Computed values

Within BEEF-vdW, a (001)-oriented surface of Zr2BN in Cmcm (6.4 Å thick) is found to have a D(E) averaged from about 0.2 eV below to about 0.2 eV above EF of 0.506 states/eV per atom.

A (100)-oriented surface of InRu3Sc2 in Cmmm (4.4 Å thick) was studied in HSE06, where its computed Eg equals 0.00 eV.

Within SevenNet-0 (machine-learned potential), Sn4Sb2Te5Se3 in P1 (remark: doubtful: it relaxed to a cell whose proportions differ from the given one's by over 8%) is found to have a V/N of 34.2 Å³/atom.

A (11-20)-oriented surface of HgAsP in R3m (8.7 Å thick) was studied in HISS+SOC (remark: doubtful: it includes the strain energy of another functional's geometry), where its surface energy σ equals 0.47 J m⁻².

Within sX-LDA, a (100)-oriented surface of SrRbCl2Br in P4/mbm (3.8 Å thick) is found to have an EA of 2.29 eV.

In2Se in C2/m was studied in SOGGA, where its D(E) averaged from about 0.2 eV below to about 0.2 eV above EF equals 0.191 states/eV per atom.

Within optB88-vdW, a neutral Te vacancy (site 1 of 4) in TiPt3Te8 in P-3m1 (36-atom cell) is found to have a D(E) averaged from about 0.4 eV below to about 0.4 eV above EF of 0.538 states/eV per atom.

Within PBEsol, CoRh3As4S4 in R3 is found to have a V/N of 15.4 Å³/atom.

A neutral B interstitial in Ta4CuTe4Se4 in I-4m2 (26-atom cell) was studied in BEEF-vdW, where its D(E) averaged from about 0.4 eV below to about 0.4 eV above EF equals 0.405 states/eV per atom.

Al2GaIn5As8 in Amm2 was studied in HSE06, where its V/N equals 26.3 Å³/atom.

Within GW (G0W0 from r²SCAN), a (111)-oriented surface of antifluorite Mg2C (18.8 Å thick) is found to have a computed Eg of 1.72 eV.

A P atom occupying a S lattice site (PS) (next to 2 Cd and 2 Mg) in Cd3Mg3S2Te4 in P1 (1/6 substitution) was studied in TM, where its cell spin magnetic moment equals 1 μB and its maximum local spin moment equals 0.264 μB.

A (11-20)-oriented surface of TiHf3P4 in P3m1 (3.6 Å thick) was studied in r²SCAN+SOC (remark: doubtful: it includes the strain energy of another functional's geometry), where its surface energy σ equals 1.33 J m⁻².

Within LDA, Pb3S2Se in Immm (remark: doubtful: it includes the strain energy of another functional's geometry) is found to have a ΔHf of -0.58 eV/atom.

A neutral Sc-site vacancy (VSc) in BiWSc2O8 in Cmmm (24-atom supercell, referenced to the pure elements) was studied in mBEEF (remark: doubtful: it includes the strain energy of another functional's geometry), where its formation enthalpy equals 12.86 eV.

The (101) surface of Li4IrO4 in I4/m (9.8 Å film) was studied in PBEsol (remark: not the ground state; doubtful: two programs disagree under PBEsol), where its magnetic moment equals 0.33 Bohr magnetons per atom.